Simulation summary

crystal; theory; remark; reaction energy (electronic) [eV]; free energy change of the reaction at 200 °C, 1 bar of each gas [eV]; free energy change of the reaction at 300 °C, 1 bar of each gas [eV]; free energy change of the reaction at 400 °C, 1 bar of each gas [eV]
reaction of gaseous HfCl₄ with 6 SiH₂I₂(g) to give solid HfSi, 3 SiI₄(g), 2 SiCl₂(g) and 6 H₂(g); r2SCAN+rVV10//rev-vdW-DF2; this method missed its lab check, putting depositions too far uphill; 4.24; 2.22; 1.85; 1.48